{"formula": "Ca2FeRhSn4", "sg": "Amm2", "xc": "r2SCAN", "net magnetic moment μ [μ_B/atom]": 0.3}